Computed values

Calculations on tetragonal NbW₇ in P4/mmm (at 12 GPa) with HISS+SOC yield a computed electronic band gap of 0.00 eV. With r2SCAN, we obtain for kesterite-type Cu₂GeTe₄Zn (at 6 GPa) (remark: doubtful: the gap is so narrow that the bands may be crossed or inverted) a computed electronic band gap of 0.14 eV.